According to MN12-SX, RbAgH2Cl4 in I222 has a computed smallest direct gap of 4.459 eV. At the B3LYP level, BeO in I4/m shows a computed smallest direct gap of 8.719 eV. Experimentally, BeO (P63mc) has a band gap of 10.6 eV. At the DD-PBE0 level, AlBN2 in Pm shows a computed smallest direct gap of 4.950 eV. At the DFT (r2SCAN) level, Ba2Cu2STeSe in Cm (-1% biaxial strain parallel to (001)) shows a computed smallest direct gap of 1.209 eV. At the hybrid DFT (HSE06) level, SrLu2S2H4 in I4/mmm shows a computed smallest direct gap of 2.759 eV. At the DSH level, KInS2 in I-4m2 shows a computed smallest direct gap of 3.527 eV. According to DFT (LDA), MgLa2SnO6 in R-3 has a computed smallest direct gap of 4.435 eV. According to SCAN+rVV10, Al3As2Sb in Imm2 (+4.5% biaxial strain parallel to (010)) has a computed smallest direct gap of 1.152 eV. At the MS1 level, Rb2BaSn2Te4 in C2/m (constrained to the Cs2BaSn2Te4 lattice) shows a computed smallest direct gap of 0.846 eV. According to DD-RSH-CAM, MgNaAgSnS4 in I-4 (uniaxial [001] strain of +0.8%) has a computed smallest direct gap of 3.340 eV. According to DD-RSH-CAM, BS in Fmm2 (constrained to the BSe lattice) has a computed smallest direct gap of 4.257 eV. At the DFT (r2SCAN) level, Sr2GeO4 in P2_1/m shows a computed smallest direct gap of 4.389 eV. At the LAK level, SnZrPb2O7 in C2 shows a computed smallest direct gap of 1.153 eV. According to DD-r2SCANH, Ca2Si3GeO10 in P-1 has a computed smallest direct gap of 8.300 eV. According to hybrid DFT (HSE06), Pb2HfTiO6 in Imm2 (at a pressure of 4 GPa) has a computed smallest direct gap of 3.196 eV. At the DD-RSH-CAM level, Sr2NCl in R-3m shows a computed smallest direct gap of 3.752 eV.